Simulation summary

[optB88-vdW//rev-vdW-DF2] the reaction O3* → O2* + O* on Ru(0001) precovered with 5.9 O per nm², 1.02 nm² cell (remark: the same calculation in rev-vdW-DF2 missed its lab check on clean surfaces' barriers; no saddle, as the path falls straight to the products; a reactant or product has no intact minimum): energy of the highest point on the proposed reaction path with respect to the isolated adsorbed products = 2.49 eV, peak energy of the proposed reaction pathway with respect to the gaseous reactant = -3.22 eV